First-principles data

An H atom (neighbours In at 1.75 Å (which has 4 O), Zn at 1.76 Å (3 O); nearest O at 2.73 and 2.77 Å; H at 2.00 Å) at an O vacancy holding two H (charge 0; as two H on metals; the missing O was bonded to 1 In, 1 Ga and 1 Zn; nearest metals Ga at 2.0 Å, Zn at 2.2 Å, In at 2.2 Å, Ga at 3.0 Å and Zn at 3.7 Å) in a-InGaZnO₄ at a low density of 4.75 g/cm³ was studied in HSE06 on r²SCAN geometries (remark: such values missed their lab check, which had only other elements; a learned potential made the glass), where its ²H quadrupole coupling C_Q (eQV_zz/h) equals 0.065 MHz and its EFG asymmetry parameter η equals 0.48.